Ca7Pd2Ag2 [Imm2] / r2SCAN (remark: metallic, and in good metals electrons carry most of the heat) / B/G ratio: 2.51 / longitudinal sound velocity: 3.77 km/s / transverse wave speed cT: 1.92 km/s / average acoustic velocity: 2.15 km/s / TD: 209 K / κL,min: 0.45 W m-1 K-1
C10H16Cl6 [C2/c, #15] / r²SCAN+rVV10 / B/G ratio: 2.33 / longitudinal sound velocity: 3.56 km/s / transverse wave speed cT: 1.86 km/s / average acoustic velocity: 2.08 km/s / TD: 278 K / κL,min: 0.82 W m-1 K-1
Sc4PdPt2Ag [R-3m, #166] / r2SCAN (remark: metallic, and in good metals electrons carry most of the heat) / B/G ratio: 3.17 / longitudinal sound velocity: 4.50 km/s / transverse wave speed cT: 2.12 km/s / average acoustic velocity: 2.39 km/s / TD: 270 K / κL,min: 0.70 W m-1 K-1
Sc2NTe [R-3m, #166] / r2SCAN (remark: metallic, and in good metals electrons carry most of the heat) / B/G ratio: 1.66 / longitudinal sound velocity: 6.12 km/s / transverse wave speed cT: 3.54 km/s / average acoustic velocity: 3.93 km/s / TD: 452 K / κL,min: 1.1 W m-1 K-1
Sr2YZn6 [P6/mmm, #191] / r2SCAN (remark: metallic, and in good metals electrons carry most of the heat) / B/G ratio: 2.57 / longitudinal sound velocity: 3.72 km/s / transverse wave speed cT: 1.88 km/s / average acoustic velocity: 2.11 km/s / TD: 221 K / κL,min: 0.51 W m-1 K-1
VRhPt4 [Cmc21, #36] / r2SCAN (remark: metallic, and in good metals electrons carry most of the heat) / B/G ratio: 2.19 / longitudinal sound velocity: 4.75 km/s / transverse wave speed cT: 2.53 km/s / average acoustic velocity: 2.83 km/s / TD: 345 K / κL,min: 0.91 W m-1 K-1
TlMo6O17 [P-3m1] / r²SCAN+U (remark: metallic, and in good metals electrons carry most of the heat) / B/G ratio: 1.65 / longitudinal sound velocity: 5.03 km/s / transverse wave speed cT: 2.91 km/s / average acoustic velocity: 3.23 km/s / TD: 384 K / κL,min: 0.96 W m-1 K-1
C30H28Co2N6O10 [P-1] / r²SCAN+rVV10 / B/G ratio: 2.53 / longitudinal sound velocity: 4.70 km/s / transverse wave speed cT: 2.39 km/s / average acoustic velocity: 2.68 km/s / TD: 380 K / κL,min: 1.2 W m-1 K-1
SeS [P212121, #19] / r²SCAN+rVV10 / B/G ratio: 1.58 / longitudinal sound velocity: 2.59 km/s / transverse wave speed cT: 1.52 km/s / average acoustic velocity: 1.68 km/s / TD: 169 K / κL,min: 0.35 W m-1 K-1
ZrRuIrAl [F-43m, #216] / r2SCAN / B/G ratio: 1.84 / longitudinal sound velocity: 5.87 km/s / transverse wave speed cT: 3.30 km/s / average acoustic velocity: 3.67 km/s / TD: 438 K / κL,min: 1.1 W m-1 K-1
BaAg2Al4 [Cmmm, #65] / r2SCAN (remark: metallic, and in good metals electrons carry most of the heat) / B/G ratio: 3.03 / longitudinal sound velocity: 4.10 km/s / transverse wave speed cT: 1.96 km/s / average acoustic velocity: 2.21 km/s / TD: 237 K / κL,min: 0.58 W m-1 K-1
Zr2TaCu6 [P6/mmm, #191] / r2SCAN (remark: metallic, and in good metals electrons carry most of the heat) / B/G ratio: 2.35 / longitudinal sound velocity: 5.00 km/s / transverse wave speed cT: 2.61 km/s / average acoustic velocity: 2.92 km/s / TD: 357 K / κL,min: 0.96 W m-1 K-1